## TaB4 (space group P63/mmc)
r2SCAN results
incompressibility: 267 GPa